Simulation summary

Bi2Te2S, two-dimensional crystal, in-plane εxx = εyy = +2%; PET-OMAD-S+D3(BJ) (machine-learned potential); energy relative to the unstrained cell 5.273 meV/atom; mean in-plane stress, positive in tension 1.363 N/m